Simulation summary

At the r2SCAN+rVV10 level, a neutral Va$_{\mathrm{W}}$ center (next to 3 S and 3 Se) in ordered WS$_{0.5}$Se$_{0.5}$Te in P3m1 (supercell size: 24 atoms, reference: pure elements) shows a formation enthalpy of 5.0 eV.